At the TASK level, O interstitial near the m-HfO₂(001)/a-SiO₂ interface (5.5 Å from interface 1 in a-SiO₂, bonded to 1 O for q = +2 and to 2 Si for q = -2) (remark: one site in one model; shallow levels aren't counted; includes a wider rearrangement of the stack; the defect moves or rebonds away from this site; its depth differs with its charge) shows a stable charge with the Fermi level at the VBM of monoclinic HfO2 of 2 e and a stable charge with the Fermi level at the CBM of monoclinic HfO2 of -2 e.